We ran r2SCAN meta-GGA on the Si (100)/ZrSi2 interface, with Ir segregation and found that its interface energy is 0.50 J/m².
When ScNiGa2 on CdSe(0001) is calculated with r2SCAN with HSE06 band edges (remark: this method failed its lab check), the electron barrier is -0.45 eV and the hole barrier is 1.86 eV.